Calculated properties

Crystal & Theory & Remark & Thermochemical threshold energy at 0 K [eV] \\
\hline
gas-phase ion-pair formation e⁻ + ZnMe(OiPr) → Zn(OiPr)⁻ + CH3⁺ + e⁻ & ωB97M-V//ωB97X-D3(BJ) & not checked against measurements & 11.25 \\
dissociative (e,2e) reaction of gas-phase IrCl2Br2 leading to neutral IrCl2Br and the Br⁺ ion & r²SCAN-D4//ωB97X-D3(BJ) & not checked against measurements; a ground state's spin is unsure & 13.77 \\
gas-phase dissociative electron attachment e⁻ + i-Si4H10 → SiH(SiH3)2⁻ + SiH3 & ωB97M-V//ωB97X-D3(BJ) & not checked against measurements & 0.95 \\
gas-phase dissociative electron attachment e⁻ + ZrCpH2 → ZrCpH⁻ + H & r²SCAN-D4//ωB97X-D3(BJ) & not checked against measurements; a ground state's spin is unsure & 2.17 \\
reaction RuH(PF3)2(g) + e⁻ → Ru(PF3)2(g) + H⁻(g) & B2GP-PLYP-D3(BJ)//ωB97X-D3(BJ) & not checked against measurements; a ground state's spin is unsure & 2.31 \\
gas-phase electron–InClBr2 collision process yielding the InBr2⁺ fragment ion, a neutral Cl atom and 2 free electrons & PBE0-D3(BJ)//ωB97X-D3(BJ) & not checked against measurements & 11.39 \\
reaction RhF4(g) + e⁻ → RhF3(g) + F⁻(g) & ωB97M-V//ωB97X-D3(BJ) & not checked against measurements & -0.80 \\
dissociative (e,2e) reaction of gas-phase WSF2 leading to neutral WSF and the F⁺ ion & r²SCAN-D4//ωB97X-D3(BJ) & not checked against measurements & 23.64 \\